First-principles data

r²SCAN+rVV10 run on (102) HgCd3Te4 surface (No. 121) finished: E_vac − E_VBM = 5.39 eV
HSE06 run on rubidium magnesium phosphate (RbMgPO4) (No. 62) finished: theoretical direct band gap = 6.00 eV
r²SCAN+D4 run on PtV2S7 (C2/m) finished: mean atomic volume = 18.3 Å³ per atom
r2SCAN run on NaCl-type yttrium monosulfide finished: formation energy from the elements = -2.26 eV atom⁻¹
HSE06 run on V2SiO5 (No. 2) finished: theoretical bandgap energy = 2.96 eV
an optimally tuned hybrid with spin-orbit coupling run on Mg4CdSe5 (P3m1) finished: theoretical bandgap energy = 3.35 eV
r2SCAN run on Heusler Ni2ZrGa (No. 225), NM calculation finished: formation energy from the elements = -0.54 eV atom⁻¹
HSE06 run on Cs2ZnSnTe4 (No. 121) finished: theoretical direct band gap = 2.07 eV, theoretical electronic band gap E_g with SOC included = 1.25 eV
r²SCAN+rVV10 run on Ga4BiAs3 (No. 215) finished: formation energy from the elements = -0.27 eV atom⁻¹
r2SCAN run on Mg2CdTe3 (Cc) finished: mean atomic volume = 34.2 Å³ per atom
r2SCAN run on TlCu7Ga8O16 (No. 1) finished: K_0 = 61 GPa
r2SCAN run on Zr8C4O3 (No. 166) finished: mean atomic volume = 13.5 Å³ per atom
r2SCAN run on (001) MnNi5 surface (No. 65) finished: surface energy γ = 2.50 J/m²
r²SCANh run on Ca7SnGe16O40 (No. 8) finished: mean atomic volume = 10.8 Å³ per atom
r2SCAN run on Cu3In (Pmmn), (001) surface finished: energy of fluorine adsorption with the regularized-restored SCAN (r²SCAN) functional = -0.282 eV
r²SCAN+rVV10 run on (110) ZnBeTe2 surface (No. 122) finished: E_vac − E_VBM = 5.47 eV